Simulation summary

Within harmonic transition-state theory on optB88-vdW//rev-vdW-DF2, Si3H8* → SiH3SiH2SiH2* + H* on Si-terminated PtSi(011) (b < a < c) with 5.1 F nm⁻² preadsorbed (lateral cell area: 1.58 nm²) (remark: the same calculation in rev-vdW-DF2 missed its lab check on clean surfaces' barriers; any barrier to entering the layer is left out) is found to have a log10 of the reactive uptake coefficient at 300 °C, excluding site blocking by the layer of -4.1.